Calculated properties

compound & space group & system & theory & remark & result \\
\hline
a-SiO$_2$ terminated by OH at an areal density of 4.1 nm⁻² & - & band of the twist of CH2 bonded to two C (one mode per cell) at the reacting site after the step O-H* + Si(nPr)(OMe)3 → O-Si(nPr)(OMe)2* + MeOH, 1.5 nm² cell & r²SCAN+rVV10 & such values missed their lab check in r2SCAN+rVV10; one small patch, and a learned potential made the glass; the product may have lower forms & vibrational frequency in the harmonic approximation 1338 1/cm; harmonic frequency with H replaced by D 980 1/cm \\
β-Si3N4(0001) with 6.0 NH2 and 6.0 NH per nm² & - & band of the antisymmetric N-H stretch of weakly hydrogen-bonded NH2 bonded to Si (3 modes per cell) at the reacting site after the step N-H* + SiMe3(NMe2) → N-SiMe2(NMe2)* + CH4, 1.5 nm² cell & r²SCAN+rVV10 & such values missed their lab check in r2SCAN+rVV10; the product may have lower forms & intensity-weighted band centre (harmonic) 3604 1/cm; harmonic frequency with H replaced by D 2656 1/cm \\
θ-aluminum(III) oxide & #12 & vacancy–hydrogen defect pair (V$_{\mathrm{O}}$–H$_{\mathrm{i}}$), charge -1, at a 3-fold site of O, Cs symmetry, local vibrational mode: the highest of 3, an asymmetric Al-H-Al stretch & RPBE at r²SCAN's lattice & - & vibrational frequency in the harmonic approximation 2107 1/cm \\
monoclinic hafnium(IV) oxide & #14 & nitrogen–nitrogen defect pair (N$_{\mathrm{i}}$–N$_{\mathrm{i}}$), charge +2, at a 3-fold site of O, C1 symmetry, local vibrational mode: the 3rd highest of 4 & HSE06 at r²SCAN's lattice & its lab check passed, but had no case like this & vibrational frequency in the harmonic approximation 1152 1/cm \\
4H-SiC & P63mc & N on C's site next to interstitial N, 4H polytype, charge 0, Cs symmetry, local vibrational mode: the 2nd highest of 5 & PBEsol at r²SCAN's lattice & - & vibrational frequency in the harmonic approximation 1049 1/cm \\
Si(001)-(2×1) surface terminated with hydrogen except at the reaction site & - & band of the scissor of SiH2 bonded to C and Cl (one mode per cell) at the reacting site after the step SiH2Cl2(g) → SiH2Cl* + Cl* (at the two atoms of one dimer (bare Si and bare C)), 2.4 nm² cell & GGA-PBEsol & the product may have lower forms & vibrational frequency in the harmonic approximation 882 1/cm \\
HfZrO4 & Pc & Sr on Hf's site next to interstitial H, polar orthorhombic phase, Hf and Zr in alternate (001) planes, charge -3, C1 symmetry, local vibrational mode: the highest of 3 & PBEsol at r²SCAN's lattice & - & vibrational frequency in the harmonic approximation 1411 1/cm \\
bixbyite In2O3 & Ia-3 & P on In's site, charge +2, C2 symmetry, local vibrational mode: the 4th highest of 4, mostly of atoms other than the defect's P & r²SCAN & its lab check passed, but had no case like this & vibrational frequency in the harmonic approximation 864 1/cm \\
Ge(001)-(2×1) surface terminated with hydrogen except at the reaction site & - & band of the rock of SiH3 bonded to Ge (4 modes per cell) at the reacting site after the step Si2H6(g) → SiH3* + SiH3* (at the two atoms of one dimer (bare Ge and bare Ge)), 2.6 nm² cell & rev-vdW-DF2 & the product may have lower forms & intensity-weighted band centre (harmonic) 480 1/cm \\
bare Ru(0001) & - & band of the B-F stretch of F bonded to B and Ru (one mode per cell) at the reacting site before the step F* + BF2* → BF3 (earlier: BF3 dissociates at its bond to F), 1.0 nm² cell & rev-vdW-DF2 & such values missed their lab check in r2SCAN+rVV10 & vibrational frequency in the harmonic approximation 963 1/cm \\
diamond(111), with one H on each top C atom & - & band of the skeletal bend at Mo bonded to C, Cl and two O (mixed with the Mo-Cl stretch of Cl bonded to Mo; one mode per cell) at the reacting site after the step C-H* + MoO2Cl2 → C-MoO2Cl* + HCl, 0.9 nm² cell & r²SCAN+rVV10 & the product may have lower forms; less sure, as it couples to atoms that were held & vibrational frequency in the harmonic approximation 355 1/cm; harmonic frequency with H replaced by D 355 1/cm \\
pristine Cu(111) slab & - & band of the symmetric C-H stretch of CH3 bonded to C (one mode per cell) at the reacting site after the step EtSH → SEt* + H* (EtSH dissociates at a bond to H), 0.9 nm² cell & rev-vdW-DF2 & such values missed their lab check in r2SCAN+rVV10; the product may have lower forms & vibrational frequency in the harmonic approximation 2913 1/cm \\
rutile SnO2 & P42/mnm & In on Sn's site next to interstitial H, charge 0, C1 symmetry, local vibrational mode: the 2nd highest of 3, a bend or wag of H across its bond to O & HSE06 at r²SCAN's lattice & - & vibrational frequency in the harmonic approximation 1183 1/cm \\
monoclinic ZrO2 & P21/c & Si on Zr's site next to interstitial O, charge 0, at a 3-fold site of O, C1 symmetry, local vibrational mode: the 2nd highest of 2, mainly a stretch of O-Si & HSE06 at r²SCAN's lattice & its lab check passed, but had no case like this; the structure may be metastable in r2SCAN & vibrational frequency in the harmonic approximation 908 1/cm \\
InGaZnO4 & P2/m & N on O's site next to N on O's site, Ga and Zn ordered in rows, charge -1, C1 symmetry, local vibrational mode: the highest of 2 & HSE06 at r²SCAN's lattice & its lab check passed, but had no case like this & vibrational frequency in the harmonic approximation 774 1/cm \\